Task: estimate the rev-vdW-DF2 result for the surface reaction CH2C(CH)O* + O* ⟶ CH2C(C)O* + OH* on the Ru(10-11) slab.
Answer: length of the breaking C-H bond in the transition state 1.40 Å, H–O distance in the transition state, forming bond 1.22 Å, magnitude of the imaginary frequency at the transition state in the rigid-slab approximation 1398 1/cm, net QTAIM charge on the adsorbate in the transition state -1.57 e and ZPE correction to the forward barrier -0.13 eV

Q: What does rev-vdW-DF2 give for CH3N(CH3)CH2CN(CH)CH3* → CH3N(CH2)CH2CN(CH)CH3* + H* on Al/Co-terminated CoAl(110)?
A: The length of the breaking C-H bond in the transition state is 1.45 Å, the magnitude of the imaginary frequency at the transition state in the rigid-slab approximation is 851 1/cm, the net QTAIM charge on the adsorbate in the transition state is -0.97 e and the ZPE correction to the forward barrier is -0.16 eV.

Task: estimate the rev-vdW-DF2 result for the dissociation of adsorbed CH2N into adsorbed HCN and H on Mo(321).
Answer: length of the breaking C-H bond in the transition state 1.57 Å, magnitude of the imaginary frequency at the transition state in the rigid-slab approximation 1082 1/cm, net QTAIM charge on the adsorbate in the transition state -1.46 e and ZPE correction to the forward barrier -0.17 eV

Q: What does rev-vdW-DF2 give for the dissociation of adsorbed CCHCH2CCCH2CH2CO into adsorbed CCHCHCCCH2CH2CO and H on Ir(211)?
A: The length of the breaking C-H bond in the transition state is 1.46 Å, the magnitude of the imaginary frequency at the transition state in the rigid-slab approximation is 705 1/cm, the net QTAIM charge on the adsorbate in the transition state is -1.03 e and the ZPE correction to the forward barrier is -0.18 eV.

Q: What does rev-vdW-DF2 give for the dissociation of adsorbed CH2C into adsorbed CHC and H on Ni(111)?
A: The length of the breaking C-H bond in the transition state is 1.34 Å, the magnitude of the imaginary frequency at the transition state in the rigid-slab approximation is 499 1/cm, the net QTAIM charge on the adsorbate in the transition state is -0.64 e and the ZPE correction to the forward barrier is -0.16 eV.

Task: estimate the rev-vdW-DF2 result for cyclo[C(CHCH2)CHCHCHCH](ads) + O(ads) → cyclo[C(CHCH)CHCHCHCH](ads) + OH(ads) on Rh(211).
Answer: length of the breaking C-H bond in the transition state 1.40 Å, H–O distance in the transition state, forming bond 1.21 Å, magnitude of the imaginary frequency at the transition state in the rigid-slab approximation 1398 1/cm, net QTAIM charge on the adsorbate in the transition state -0.89 e and ZPE correction to the forward barrier -0.19 eV

Task: estimate the rev-vdW-DF2 result for CH3CHCH(a) → CH3CCH(a) + H(a) on the Si-terminated (111) face of NiSi2.
Answer: length of the breaking C-H bond in the transition state 1.79 Å, magnitude of the imaginary frequency at the transition state in the rigid-slab approximation 924 1/cm, net QTAIM charge on the adsorbate in the transition state -1.63 e and ZPE correction to the forward barrier -0.19 eV

Task: estimate the rev-vdW-DF2 result for the reaction CH2NCHC(CH2)O* → CH2C(O)CHNCH* + H* on Cu(111).
Answer: length of the breaking C-H bond in the transition state 1.62 Å, magnitude of the imaginary frequency at the transition state in the rigid-slab approximation 699 1/cm, net QTAIM charge on the adsorbate in the transition state -0.86 e and ZPE correction to the forward barrier -0.19 eV